According to r2SCAN with HSE06 band edges, silver at an interstitial site (Ag_i) in o-hafnium oxide (space group Pca21) (remark: a further charge may be stable; a lower state may be missing; the carriers may be the host's own) has a highest stable charge q of 3 e and a lowest charge state that is stable of -1 e.

At the DFT-r2SCAN level, a C dangling bond back-bonded to three Si atoms near the interface of SiO2 on the polar faces of 4H-SiC (model 3) (0.7 Å into the 4H-SiC from interface 2, the C face, (000-1), of 4H-SiC against SiO2, total charge 0, reaction: C• + H2 → C-H + H) (remark: one path at one site in one model; only H's modes are counted; the same calculation in HSE06 missed its lab check) shows a ZPE correction to the forward barrier (H) of -0.109 eV, a zero-point energy contribution to the forward reaction barrier for deuterium of -0.077 eV, a ΔZPE of the reverse barrier with hydrogen of -0.079 eV, a ΔE_ZPE,rev (D) of -0.056 eV, a ΔZPE of reaction for H of -0.030 eV and a ΔZPE of reaction for D of -0.021 eV.